DFT results

Crystal & Symmetry & System & Functional & Remark & one-third of the trace of the high-frequency dielectric tensor & Long-wavelength refractive index n$_{∞}$ averaged over polarisation directions \\
\hline
SnPb$_{5}$O$_{8}$ & P$\bar{1}$ & - & r2SCAN & - & 5.312 & 2.305 \\
Ac$_{2}$NSeI & C2/m & - & r2SCAN & - & 5.458 & 2.336 \\
SrO2 & Cmcm & -1% biaxial strain in the (001) plane & AM05 & - & 2.839 & 1.685 \\
Sr$_{3}$PbSe$_{4}$ & P4/mmm & under biaxial strain of +1% in the (001) plane, other dimensions fixed & PBEsol & doubtful & 7.952 & 2.820 \\